Computed values

We ran SCAN on monoclinic Al2NiPt [P2_1] (biaxial ε_∥ = -1.6%, (010) plane) and found that its volume is 13 Å³ per atom.